Calculated properties

La<sub>3</sub>NBr<sub>6</sub> [Pbca] by r²SCAN+rVV10 shifted to the HSE06 gap → RI (long-wavelength limit) 2.09, electronic part of the relative permittivity (ε<sub>el</sub>) 4.36, refractive index at a wavelength of 589 nm 2.15, long-wavelength refractive-index anisotropy 0.022, Δn(589 nm) 0.023, constringence 24
Ga5Sn4 [I4/mmm] by DFT (r2SCAN) → optical dielectric constant (real part, 633 nm) -47, imaginary part of the dielectric function at 633 nm 27
Pd<sub>4</sub>Pt<sub>5</sub>Zn<sub>4</sub> [I4/m] by DFT (r2SCAN) → elastic modulus c<sub>16</sub> 21.4 GPa
Ca<sub>2</sub>Co<sub>12</sub>Si<sub>7</sub> [P-6] by DFT (r2SCAN) → density of states at the Fermi level 0.39 per eV per atom